compound  space group  system  theory  electron work function [eV]
Rh3Mg2Sb  R-3m  (21-31)-oriented surface  DFT (PBEsol)  4.0
PdFe2  Immm  (011)-oriented surface  DFT (r2SCAN)  4.2
Ir3LaSiB  P-6m2  (11-22)-oriented surface  DFT (r2SCAN)  3.8
ThCoBi  F-43m  (100) surface, no spin  DFT (r2SCAN)  3.4